{"compound": "Zn2OS", "space_group": "I-42d", "method": "r²SCAN", "bulk modulus [GPa]": 108}
{"compound": "Hf2Ti", "space_group": "Pnma", "method": "r²SCAN", "density of states at the Fermi level [per eV per atom]": 0.86}
{"compound": "V6W2Al", "space_group": "C2/m", "method": "r²SCAN", "per-atom electron population of the occupied V(3d) states": 3.9, "EF-referenced center of mass of the occupied V 3d partial DOS [eV]": -1.49, "per-atom electron population of the occupied W(5d) states": 5.1, "EF-referenced center of mass of the occupied W 5d partial DOS [eV]": -2.33, "per-atom electron population of the occupied Al(3p) states": 2.6, "EF-referenced center of mass of the occupied Al 3p partial DOS [eV]": -2.99}
{"compound": "Tl2TbHoS4", "space_group": "P2/m", "method": "r2SCAN+rVV10", "energy separation between the two highest valence bands [eV]": 0.82}